Simulation summary

1. Ga3Al5PAs7 in R3m: PBEsol formation energy -0.40 eV/atom